First-principles data

amorphous phase of InGaZnO4 (270 K/ps quench), O atom (bonded to 1 In, 1 Ga and 2 Zn; 2.57 Å from the defect) at interstitial H (charge -1; as H on metal; nearest metals Zn at 1.7 Å, In at 1.8 Å, Ga at 3.0 Å, Zn at 3.0 Å and Ga at 3.5 Å); DFT (r2SCAN) (remark: such values missed their lab check; a learned potential made the glass; usually not the lowest form at this charge); ¹⁷O C_Q: -3.10 MHz; EFG tensor asymmetry: 0.21